Computed values

At the r²SCAN+rVV10//rev-vdW-DF2 level, dissociation of adsorbed Al(iPr-amd)(C2H5)2 into adsorbed Al(C2H5)2 and adsorbed iPr-amd on Al-terminated Ni2Al3(10-11) (iPr-amd: N,N'-diisopropylacetamidinate) (remark: the same calculation in rev-vdW-DF2 missed its lab check; no saddle was found on the path) shows an energy of the proposed path's top above the adsorbed reactant of 0.79 eV and an energy of the proposed path's top relative to the gas-phase reactant of -1.12 eV. According to optB88-vdW//rev-vdW-DF2, the reaction Si2H6* → SiH3SiH2* + H* on Ni/Si-terminated NiSi(111) precovered with 1.3 iPr-amd per nm² (1.54 nm² cell, iPr-amd: N,N'-diisopropylacetamidinate) (remark: the same calculation in rev-vdW-DF2 missed its lab check on clean surfaces' barriers; an adsorbed state may be short-lived; the layer rearranges into a higher form than its reference, and a lower one may exist; the barrier may be far too high, as the top wasn't joined to the reactant; no saddle, as the path falls straight to the products) has an energy of the proposed path's top above the adsorbed reactant of 0.49 eV.